Q: What does WC give for orthorhombic Ga2AlPSb2 (space group No. 44)?
A: The directionally averaged hole effective mass (harmonic mean) is 0.126 m0.

Task: estimate the PBEsol+D3(BJ) result for orthorhombic Ba2SrO3 (space group No. 71) (remark: doubtful).
Answer: directionally averaged hole effective mass (harmonic mean) 0.870 m0

Task: estimate the HLE17 result for monoclinic ZnCd5S4Se2 (space group No. 8).
Answer: directionally averaged hole effective mass (harmonic mean) 0.551 m0

Task: estimate the rSCAN result for monoclinic CsNaTeBr4Cl2 (space group No. 5) (remark: doubtful).
Answer: directionally averaged hole effective mass (harmonic mean) 5.357 m0

Task: estimate the r2SCAN meta-GGA result for monoclinic magnesium niobate (space group No. 12).
Answer: directionally averaged hole effective mass (harmonic mean) 2.383 m0, G_VRH 50.31 GPa, VRH-averaged elastic modulus E 131.8 GPa, ν_VRH 0.310 and longitudinal wave velocity of the polycrystalline aggregate 6.332 km/s

Q: What does r2SCAN meta-GGA give for rhombohedral Sr4P2BrI (space group No. 166)?
A: The directionally averaged hole effective mass (harmonic mean) is 0.848 m0.

Task: estimate the optB86b-vdW result for trigonal CdMg5S5Se (space group No. 156).
Answer: directionally averaged hole effective mass (harmonic mean) 0.683 m0

Task: estimate the MN12-L result for rhombohedral CaPdSb2O6 (space group No. 146) (remark: doubtful).
Answer: directionally averaged hole effective mass (harmonic mean) 5.928 m0

Task: estimate the optB86b-vdW result for tetragonal YAlIn2N4 (space group No. 111).
Answer: directionally averaged hole effective mass (harmonic mean) 1.111 m0

Q: What does DFT-LDA give for Pb3Hg2Se5 (space group R3m) (remark: doubtful: the gap is so narrow that the bands may be inverted)?
A: The directionally averaged hole effective mass (harmonic mean) is 0.485 m0.

Q: What does TM give for tetragonal Li3BiS4 (space group No. 121)?
A: The directionally averaged hole effective mass (harmonic mean) is 0.668 m0.

Task: estimate the rev-vdW-DF2 result for Ba4AsI5 (space group C2/m).
Answer: directionally averaged hole effective mass (harmonic mean) 0.691 m0

Task: estimate the r2SCAN meta-GGA result for monoclinic MgAs2P2 (space group No. 14).
Answer: directionally averaged hole effective mass (harmonic mean) 0.305 m0, highest zone-center phonon frequency of the computed cell 424.8 1/cm and MgP4–MgAs4 mixing energy (P21/c endmembers as reference) 33.02 meV atom⁻¹

Task: estimate the r2SCAN+D3(BJ)-ATM result for AgGaSe2O8 (space group C2/m) (remark: doubtful).
Answer: directionally averaged hole effective mass (harmonic mean) 4.621 m0

Q: What does DFT-LDA give for trigonal SrZnAsH (space group No. 156)?
A: The directionally averaged hole effective mass (harmonic mean) is 0.316 m0.

Task: estimate the HSE06+D3(BJ) result for triclinic In2SeS5 (space group No. 1).
Answer: directionally averaged hole effective mass (harmonic mean) 1.322 m0, G_VRH 11.04 GPa, VRH-averaged elastic modulus E 28.57 GPa, highest zone-center phonon frequency of the computed cell 495.7 1/cm, InSe3–InS3 mixing energy (P1 endmembers as reference) -2.507 meV atom⁻¹ and ν_VRH 0.294

Task: estimate the r2SCAN meta-GGA result for rhombohedral B5P3AsSb (space group No. 160).
Answer: directionally averaged hole effective mass (harmonic mean) 0.318 m0

Task: estimate the DFT (PBEsol) result for K2RbSc3Te6 (space group Cm) (remark: doubtful).
Answer: directionally averaged hole effective mass (harmonic mean) 0.304 m0

Task: estimate the TASK result for triclinic Zn5CdS2Se4 (space group No. 1).
Answer: directionally averaged hole effective mass (harmonic mean) 0.378 m0

Task: estimate the DFT-LDA result for tetragonal Al3P2As (space group No. 119).
Answer: directionally averaged hole effective mass (harmonic mean) 0.307 m0, G_VRH 47.05 GPa, VRH-averaged elastic modulus E 118.9 GPa, stiffness matrix element C11 155.9 GPa and stiffness matrix element C12 33.39 GPa

Q: What does LDA (VWN) give for cubic LiCdIrH6 (space group No. 216)?
A: The directionally averaged hole effective mass (harmonic mean) is 0.640 m0.

Q: What does EV93 give for cubic Ac4Se3SCl4 (space group No. 215) (remark: doubtful)?
A: The directionally averaged hole effective mass (harmonic mean) is 1.772 m0.

Q: What does r2SCAN meta-GGA give for Al2AsSb (space group Pmn21)?
A: The directionally averaged hole effective mass (harmonic mean) is 0.262 m0.

Q: What does mBJ give for LiTlS (space group P3m1)?
A: The directionally averaged hole effective mass (harmonic mean) is 0.638 m0.

Q: What does DFT (PBEsol) give for rhombohedral Mg4ZnS5 (space group No. 160)?
A: The directionally averaged hole effective mass (harmonic mean) is 0.625 m0, the G_VRH is 20.10 GPa, the VRH-averaged elastic modulus E is 54.32 GPa, the stiffness matrix element C11 is 94.60 GPa and the stiffness matrix element C12 is 46.28 GPa.

Task: estimate the mTASK result for monoclinic Cs2Cd2SnTe4 (space group No. 12).
Answer: directionally averaged hole effective mass (harmonic mean) 0.945 m0

Q: What does r2SCAN+D3(BJ)-ATM give for Sb2S5 (space group C2/c) (remark: doubtful: the gap is so narrow that the bands may be inverted)?
A: The directionally averaged hole effective mass (harmonic mean) is 0.810 m0.

Task: estimate the r2SCAN+rVV10 result for monoclinic H2Ba2SOI2 (space group No. 8) (remark: doubtful).
Answer: directionally averaged hole effective mass (harmonic mean) 3.358 m0

Task: estimate the rMS-RPBEl result for rhombohedral YAgSSe (space group No. 166).
Answer: directionally averaged hole effective mass (harmonic mean) 1.159 m0 and relative energy E_rel (reference: P21 structure) 32.01 meV atom⁻¹

Task: estimate the r2SCAN+rVV10 result for monoclinic Te2AsPSe (space group No. 12).
Answer: directionally averaged hole effective mass (harmonic mean) 0.246 m0

Task: estimate the r2SCAN+D3(BJ) result for monoclinic Mo3S4SeTe (space group No. 8).
Answer: directionally averaged hole effective mass (harmonic mean) 0.914 m0

Q: What does DFT (PBEsol) give for cubic Sr2CdTeO6 (space group No. 225) (remark: doubtful)?
A: The directionally averaged hole effective mass (harmonic mean) is 1.210 m0.